- terbium diselenide (100) (P2₁/c): RPBE RPBE adsorption energy of C 5.16 eV
- GdMoO₄F (P2₁/c): r2SCAN+U shear elastic modulus 37 GPa, Young's modulus 96 GPa
- Sc4AgAlSi4 (P4/m), (100) surface: r2SCAN E_surf 1.44 J m⁻²
- ZnAl₂SiN₄ (I4̄2m): r2SCAN+rVV10 bulk elastic modulus 216 GPa
- LiAlZrO₄ (Imma): r2SCAN high-frequency dielectric constant ε_∞ (r2SCAN) 3.44
- CaLa₂Bi₂ (I4/mmm): r2SCAN shear elastic modulus 25 GPa, Young's modulus 63 GPa
- ordered Sr₀.₇₅Ca₀.₂₅HfO₃ (Pm), V_O⁰: r2SCAN total magnetic moment difference (cell with one vacancy minus perfect cell) 0.00 Bohr magnetons
- AcAu₄Zn₆ (112̄0) (P6̄m2): r2SCAN vacuum work function 4.05 eV
- Ba₂Ni₅Ge₄ (C2/m): r2SCAN atomic volume 19.1 Å3/atom
- Ni₂₇GaSi₂₆ (110) (Pm3̄m), spin polarisation off: r2SCAN (remark: perhaps lowered by a distortion) E_surf 0.58 J m⁻²
- BaSr3Ti4O12 (P4/mmm), (100) surface: r2SCAN+rVV10 (remark: from the mean of two faces 3.1 eV apart; the crystal distorts in a learned potential) semilocal ionization energy 5.17 eV, semi-local DFT electron affinity (EA) 2.93 eV
- Bi2Ga4O9 (Pbam): an optimally tuned hybrid (PBE-based) optimally tuned α_SR 27.7 %, spread of the Wannier function used for tuning 1.12 Å²
- YMnTeO6 (C2/c): r2SCAN+U shear elastic modulus 70 GPa, Young's modulus 182 GPa
- Eu₄Sb₂O (I4/mmm): r2SCAN+rVV10 bulk elastic modulus 51 GPa
- ordered In₀.₅Al₀.₅N (Pna2₁), Coᵢ: the study of a defect (r2SCAN, against HSE06's band edges) defect formation energy for a midgap Fermi level, minimized over the allowed atomic chemical potentials 2.96 eV, interstitial E_f at E_F = E_g/2 (elemental chemical potential) 2.91 eV
- rutile titanium(IV) oxide (P4₂/mnm), ion: O, by: vacancy, directions: 3: HSE06 (on a learned potential's structures, which DFT didn't relax again where its forces were small, with any size correction from that potential's own relaxations, and in HSE06's lattice) HSE06 migration energy for three-dimensional vacancy-mediated O diffusion 1.12 eV
- InHf3N2 (P63/mmc): r2SCAN bulk elastic modulus 184 GPa
- ordered Cs₁.₈₇₅Rb₀.₁₂₅TaI₆ (F4̄3m): r2SCAN+rVV10 atomic volume 41.9 Å3/atom
- Ba₂Sn₃O₈ (C2/m): HSE06 computed min. direct gap 4.44 eV, ρ_calc 6.01 g/cc, energy above the lowest-energy combination of other phases 15 meV per atom
- Sr3Ga2O6 (R3): HSE06 computed band gap 4.55 eV
- Nb₁₈Si₆C₅P (C2/m), spin polarisation off: r2SCAN ρ_calc 7.23 g/cc, cohesive energy per atom 6.85 eV atom⁻¹, total DOS at the Fermi energy 0.43 per eV per atom
- Ca₇FeTa₃₂O₈₈ (C2): HSE06 computed band gap 3.57 eV
- Hf₂TaMn₃ (P6₃/mmc): r2SCAN+rVV10 atomic volume 16.4 Å3/atom
- Ca₄MnO₅ (I4/m): r2SCAN+U formation enthalpy -3.01 eV atom⁻¹